Task: estimate the r²SCAN result for the gold–vanadium anti-site defect pair in VAu4 (space group I4/m) (charge: 0).
Answer: antisite pair formation energy (nearby sites) 0.57 eV

Task: estimate the r²SCAN result for the aluminum–molybdenum anti-site defect pair in MoAlB MAB phase (charge: 0).
Answer: antisite pair formation energy (nearby sites) 3.20 eV